- a Si dangling bond (backed by two N and one O) near the interface of Si4O5N2 on Si(001), 1.9 Å into the amorphous Si4O5N2 from interface 1, total charge +1, reaction: Si-H → bare Si + H on a nearby anion: HISS (remark: one path at one site in one model; not checked against measurements) product-state energy relative to the isolated neutral passivated site and a hole at the top of the Si valence band 2.48 eV